Calculated properties

Task: estimate the r2SCAN+rVV10 result for a (010)-oriented freestanding β-Ga2O3 (C2/m) film 10 cation layers thick (indices for (a, b, c) = (12.2, 3.0, 5.8) Å, 3 NH3(ads) per 69 Å² on each side) (remark: not checked against measurements).
Answer: effective coordination number (ECN) in cation layer 1 from the surface, top and bottom averaged 4.3, effective coordination number (ECN) in cation layer 2 from the surface, top and bottom averaged 4.7, effective coordination number (ECN) in cation layer 3 from the surface, top and bottom averaged 4.9, effective coordination number (ECN) in cation layer 4 from the surface, top and bottom averaged 4.9 and effective coordination number (ECN) in cation layer 5 from the surface, top and bottom averaged 4.9